Simulation summary

OH-terminated SiO₂(101) (α-cristobalite, single silanols, 4.9 OH nm⁻²), etch step (*O)3ZrF + HF(g) → (*O)2ZrF2···*OH (HF adding across the Zr-O back bond; Zr in place of the reacting Si atom), simulation cell of 1.63 nm²; HSE06-D3(BJ)//r²SCAN+rVV10 (remark: not checked against measurements; a lower adsorbed state, with the proton already passed, may exist); reactant adsorption energy (negative if bound) -0.75 eV
adsorbate-free Si(001)-(2×1), reaction Si3H8(g) → SiH(SiH3)2* + H* (dissociative adsorption) at neighbouring atoms of two dimers in one row (bare Si and bare Si), A = 2.36 nm² per surface cell; rev-vdW-DF2//r²SCAN+rVV10 (remark: not checked against measurements); adsorption energy before reaction (negative if bound) -0.73 eV